Calculated properties

1. Ra$_2$PdO$_3$ [Immm, no. 71], (100) slab, 7.9 Å film: r2SCAN+D3(BJ)-ATM E$_{vac}$ − E$_F$ 1.8 eV
2. Sr$_2$Sn$_2$Bi, (110)-oriented film, about 9 Å thick (on the ordered crystal's own axes), with In for the outermost Sn: r²SCAN E$_{vac}$ − E$_F$ 3.1 eV
3. Ag3Cu4 [R-3m], (11-20) surface, 5.5 Å film: r2SCAN+SOC (remark: doubtful: the k-mesh, or the interpolation on it, may be too coarse) E$_{vac}$ − E$_F$ 4.2 eV
4. Hf$_3$RuZn$_2$, (110)-oriented film, about 9 Å thick: r²SCAN E$_{vac}$ − E$_F$ 4.4 eV
5. ordered Ba$_{0.5}$Ca$_{0.5}$As [P$\bar{6}$m2, no. 187], (11$\bar{2}$0) slab, 11.8 Å film: DFT-LDA E$_{vac}$ − E$_F$ 3.0 eV
6. LaRhP [I4$_1$md, no. 109], (110) slab, 5.8 Å film: HSE E$_{vac}$ − E$_F$ 3.3 eV
7. HfPdAu$_2$ [Pmmn, no. 59], (001) slab, 15.0 Å film: MS0 E$_{vac}$ − E$_F$ 4.7 eV
8. Ti$_4$N$_3$ [I4/mmm, no. 139], (100) slab, 8.4 Å film: HISS E$_{vac}$ − E$_F$ 2.6 eV
9. CaSn2Se3 [C2/m], (010) surface, 6.3 Å film: r²SCAN E$_{vac}$ − E$_F$ 4.8 eV
10. PdZrAs$_2$ [P4/nmm, no. 129], (100) slab, 5.8 Å film: r²SCAN E$_{vac}$ − E$_F$ 4.5 eV
11. WPtNi [I4mm], (110) surface, 7.7 Å film: r²SCAN E$_{vac}$ − E$_F$ 4.9 eV
12. Sr5Ca [P4/mmm], (101) surface, 13.2 Å film: HSE E$_{vac}$ − E$_F$ 2.5 eV
13. Hf$_2$S [P6$_3$/mmc, no. 194], (11$\bar{2}$0) slab, 5.0 Å film: BEEF-vdW E$_{vac}$ − E$_F$ 3.7 eV
14. Ir$_2$CoZn [R3m, no. 160], (11$\bar{2}$0) slab, 5.4 Å film: HSE (remark: doubtful) E$_{vac}$ − E$_F$ 4.6 eV
15. Li, (0001)-oriented film, about 15 Å thick: GGA-PBEsol E$_{vac}$ − E$_F$ 3.3 eV
16. Ba$_2$AgCu [R3m, no. 160], (11$\bar{2}$0) slab, 9.2 Å film: AM05 E$_{vac}$ − E$_F$ 1.7 eV
17. Y$_3$Cu$_2$In$_3$ [P$\bar{6}$2m, no. 189], (10$\bar{1}$0) slab, 19.4 Å film: DFT-LDA E$_{vac}$ − E$_F$ 3.7 eV
18. YAg$_2$In [Fm$\bar{3}$m, no. 225], (110) slab, 9.7 Å film: r²SCAN E$_{vac}$ − E$_F$ 3.9 eV
19. NiPtBi$_2$ [P$\bar{3}$m1, no. 164], (10$\bar{1}$0) slab, 11.1 Å film: r2SCAN+rVV10 E$_{vac}$ − E$_F$ 4.2 eV
20. Sc$_6$Sb$_5$Se [C2/m, no. 12], (010) slab, 18.3 Å film: HSE E$_{vac}$ − E$_F$ 4.1 eV
21. Ni$_5$Ge [Cmmm, no. 65], (100) slab, 10.6 Å film: r²SCAN E$_{vac}$ − E$_F$ 4.9 eV
22. Au$_5$Ag$_6$Ga, (001)-oriented film, about 12 Å thick ({110} on the underlying tetragonal axes): r²SCAN E$_{vac}$ − E$_F$ 4.6 eV
23. Ti3MoCu2 [P4/mmm], (110) surface, 8.9 Å film: SG4 E$_{vac}$ − E$_F$ 4.3 eV
24. Ti$_2$Ir$_3$Sn$_2$ [R3m, no. 160], (11$\bar{2}$0) slab, 8.8 Å film: BEEF-vdW E$_{vac}$ − E$_F$ 4.4 eV
25. CaIn$_2$Ir$_4$Ge$_4$, (001)-oriented film, about 13 Å thick (on the ordered crystal's own axes), with Pb for the outermost Ge: vdW-DF3-opt1 E$_{vac}$ − E$_F$ 4.4 eV
26. YAu, (100) film, about 11 Å thick: DFT-LDA E$_{vac}$ − E$_F$ 3.0 eV
27. AgSn4Se5 [I4/m], (110) surface, 13.0 Å film: BLYP E$_{vac}$ − E$_F$ 4.2 eV
28. ZrCoZn [P$\bar{6}$2m, no. 189], (10$\bar{1}$0) slab, 17.6 Å film: HSE E$_{vac}$ − E$_F$ 3.6 eV
29. HfPt$_2$Au, (110)-oriented film, about 12 Å thick, with Ag for the outermost Au: DFT-LDA E$_{vac}$ − E$_F$ 4.9 eV
30. CoNiCu$_3$ [I4mm, no. 107], (110) slab, 3.5 Å film: HSE (remark: doubtful: the cells may be in different spin or electronic states, so their differences needn't come from the stated change) E$_{vac}$ − E$_F$ 4.6 eV
31. B2 UAs, (110) slab, 9.8 Å film: HSEsol E$_{vac}$ − E$_F$ 3.6 eV
32. LaNi$_2$BiAs [P4/nmm, no. 129], (100) slab, 6.6 Å film: r²SCAN (remark: doubtful: the cells may differ in a second way, such as a distortion that only some of them made, so their differences needn't come from the stated change) E$_{vac}$ − E$_F$ 3.8 eV